DFT results

Calculations on Fe3Zr on amorphous Al2O3 with r²SCAN with HSE06 band edges (remark: a learned potential made the glass; doubtful) yield an EF − Ev at the interface of 4.544 eV. Calculations on a film of crystalline Ag on a-Al2O3, with 4.5 interfacial O atoms per nm² with r²SCAN with HSE06 band edges (remark: a learned potential made the glass; doubtful) yield an EF − Ev at the interface of 2.677 eV. With r²SCAN with hybrid band edges, we obtain for the 4H-SiC/a-Ge0.6Mg0.4O1.6 interface (remark: a learned potential made the glass) a valence band discontinuity ΔEv (positive if higher in the semiconductor) of 2.84 eV. With r²SCAN with HSE06 band edges, we obtain for a film of largely disordered Ca3Ni on a-HfO2, with 4.5 interfacial O atoms per nm² (remark: a learned potential made the glass; doubtful) an EF − Ev at the interface of 4.70 eV. With r²SCAN with HSE06 band edges, we obtain for a film of Al on a-HfO2 (remark: a learned potential made the glass; doubtful) an EF − Ev at the interface of 4.463 eV. Calculations on a film of largely disordered AlCd on a-Al2O3, with 2 interfacial O atoms per nm² with r²SCAN with HSE06 band edges (remark: a learned potential made the glass; doubtful) yield an EF − Ev at the interface of 4.597 eV. Calculations on amorphous Be0.9Hf0.1O1.1 on GaN with r²SCAN with hybrid band edges (remark: a learned potential made the glass) yield a valence band discontinuity ΔEv (positive if higher in the semiconductor) of 1.853 eV. Calculations on MgRu on amorphous ZrO2 with r²SCAN with HSE06 band edges (remark: a learned potential made the glass; doubtful) yield an EF − Ev at the interface of 4.254 eV.